First-principles data

## polar orthorhombic (Pca21) HfO₂ with Co on 3.12% of the cation sites and compensating vacancies on 1.56% of the O sites, 0 GPa, Hf₃₁CoO₆₃ quasirandom supercell, single configuration, single domain, 1-axis on the long axis, 3-axis on the polarization vector as defined from cubic fluorite
DFT-r2SCAN results
remark: not checked against measurements
C44: 90 GPa
C55: 84 GPa
C66: 125 GPa

## perovskite SrTiO₃ with 1 Mg and 1 W both substituting for Ti per 4 formula units, lowest arrangement found, stress-free, space group P-1, pseudocubic axes a ≤ b ≤ c, single domain at 0 K and fixed strain
DFT (LDA) results
remark: the same calculation in r2SCAN+rVV10 missed its lab check; omits the quantum motion that keeps real SrTiO3 non-polar
effective dielectric constant along the a axis over a ±1 MV/cm field range: 89.5
P_ind along a at 1 MV/cm: 7.83 μC cm⁻²
capacitive energy density at an a-axis electric field of 1 MV/cm: 3.56 J/cm³

## reaction MoH2Cp2* + H* → MoH2(Cp)* + CpH* on Si-terminated Mo3Si(110)
optB88-vdW//rev-vdW-DF2 results
remark: the same calculation in rev-vdW-DF2 missed its lab check; the saddle is only one stage's, and another may be higher; DFT didn't follow the whole path
activation energy relative to the separately adsorbed reactants: 0.69 eV

## the aqueous cleavage of the Hf-N bond of Hf(NH2)3-NHHf(NH2)3 (a cluster model of a nitrogen-rich nitride of Hf) by F⁻, 3 further explicit waters, etchant at 1 mol/L, a path on which the metal first binds the new group
r2SCAN-D4/SMD//B3LYP-D4 results
remark: this method missed its lab check; includes the metal's uptake of water; the metal may hold too few waters; forms with a further bridge, which can be much lower, were left out
G_rel of the reactant complex (RC) at 25 °C, with the infinitely separated reactants set to zero: -255.7 kJ/mol
Gibbs energy of activation Δ‡G for TS1 measured from the isolated reactants (formation of the Hf-F bond, 25 °C): -232.8 kJ/mol
intermediate free energy referenced to the free reactants (bond not yet broken, entering group other than water bonded to the metal, 25 °C): -294.9 kJ/mol
ΔG‡(TS2) with respect to the separated reactants for Hf–N bond scission at 25 °C: -261.2 kJ/mol
G_rel of the product complex (25 °C, reference: infinitely separated reactants): -293.7 kJ/mol

## 180° (112̄0) wall in R3c-structured LiNb₀.₆₃₆Ta₀.₃₆₄O₃, the Y wall, one random arrangement of 220 sites
HSE06 on r2SCAN+rVV10 geometries results
remark: not checked against measurements
domain wall energy density: 136 mJ/m²
average domain wall migration barrier per unit area for a one-step advance of a flat wall: 28 mJ/m²

## gas-phase reaction cyclo[C(CH2CH3)(SiCl3)CHCHCHCH] → cyclo[C(SiCl3)CHCHCHCH] + C2H5
a collision-limit estimate on ωB97M-V//PBE0-D3(BJ) with Lindemann falloff results
remark: not checked against measurements
log10 of the upper-bound first-order rate constant (s⁻¹) at 300 °C under 100 Pa of N₂: -5.7

## third transition state in the aqueous cleavage of the Si-N bond of Si(NH2)2-NH in the ring Si(NH2)2NH(SiH2NH) (a cluster model of silicon nitride) by F⁻, 3 further explicit waters, etchant at 1 mol/L, associative path; at this point: Si-N breaks and H transfer
ωB97M-V/SMD//B3LYP-D4 results
Wiberg bond order between the central Si and the leaving N: 0.31
central Si atomic charge (IAO): 1.78 e
leaving-nitrogen IAO charge: -0.99 e

## bare Si(100), with buckled dimers (p(2×2)), reaction SiH3Me → SiH2Me* + H* (SiH3Me = methylsilane), 1.18 nm² cell
HSE06-D3(BJ)//r2SCAN+rVV10 results
remark: r2SCAN+rVV10 missed its lab check on barriers; a lower path may exist
Ea from the adsorbed state: 0.34 eV
ETS relative to the separated reactants: -0.40 eV

## diplatinum silicide in I4/mmm, (101) face, outer planes as cut: Si/Pt/Pt/Si at depths of 0.0/0.8/2.5/3.3 Å, axes: 4.0 × 4.0 × 6.0 Å
optB88-vdW//rev-vdW-DF2 results
remark: not checked against measurements
γ_surf (at mid-range chemical potentials): 1.73 J/m^2

## alpha-tellurium dioxide in P4₁2₁2, substitutional As impurity at the Te site (As_Te), each chemical potential set to the energy per atom of the pure element
r2SCAN with HSE06 band edges results
remark: not checked against measurements
defect formation energy at mid-gap: -0.06 eV
energetically most favorable charge state, Fermi level halfway between VBM and CBM: -1 e

## polar orthorhombic (Pca21) ZrO2 with La on 6.25% of the cation sites and Ta on 6.25% of the cation sites, stress-free, one quasi-random Zr28La2Ta2O64 cell, single domain, axis 1 the long one and 3 along the polarization as counted from fluorite
DFT (LDA) results
remark: not checked against measurements
piezoelectric strain coefficient d33: -4.6 pm/V
piezoelectric strain coefficient d31: -1.1 pm/V
piezoelectric strain coefficient d32: -2.1 pm/V
piezoelectric strain coefficient d15: -2.0 pm/V
piezoelectric strain coefficient d24: 10.2 pm/V
d33,f with in-plane substrate clamping, along c: -5.80 pm/V

## surface-bound SiBr₂I₂ on silicon-terminated NbSi₂(101̄2)
optB88-vdW//rev-vdW-DF2 results
remark: the same calculation in rev-vdW-DF2 missed its lab check on binding energies
ΔG of adsorption at 200 °C and a pressure of 10 Pa, harmonic adsorbate model: 0.53 eV
ΔG of adsorption at 300 °C and a pressure of 10 Pa, harmonic adsorbate model: 0.80 eV
ΔG of adsorption at 400 °C and a pressure of 10 Pa, harmonic adsorbate model: 1.06 eV

## amorphous indium gallium zinc oxide with an atomic ratio of In:Ga:Zn = 2:2:1, Zn atom (bonded to 5 O at 1.98 to 2.18 Å), no defects, quench #8
LAK on r2SCAN geometries results
remark: such values missed their lab check; a learned potential made the glass
C_Q(⁶⁷Zn): -22.4 MHz

## the fourth transition state in the aqueous cleavage of the Ge-Sn bond of GeF3-SnH3 (a cluster model of GeSn) by HF, 3 further explicit waters, etchant at 1 mol/L, associative path; at this point: H transfer
B3LYP-D4/C-PCM results
germanium–tin separation along the bond to the leaving group: 4.339 Å
absolute value of the imaginary frequency: 461 cm⁻¹

## Si substituting for Co at the coincidence interface of Si-terminated CoSi2(111) with Ru(0001), substituting on the most compressed Co site, one antisite atom per 0.86 nm², matched at 7:13 surface cells, rotated by 5.2°, Ru strained by 2% and 2%
DFT-r2SCAN results
remark: not checked against measurements; an idealized interface, with no sites tried inside the Ru
impurity segregation energy with respect to a substitutional lattice site in bulk CoSi₂ (negative if bound): -0.01 eV

## wurtzite ZnO co-doped with Na (4.17% of cation sites) and Y (4.17% of cation sites), stress-free, Zn₄₄Na₂Y₂O₄₈ SQS supercell, one configuration
DFT (LDA) results
remark: the same calculation in r2SCAN+rVV10 missed its lab check
ε∞ perpendicular to c: 4.78
εzz^∞ (z ∥ c): 4.84